Task: estimate the PBE result for NbHfO4 in I41md, tetragonal.
Answer: DOS within ~0.4 eV of EF 0.518 states/eV per atom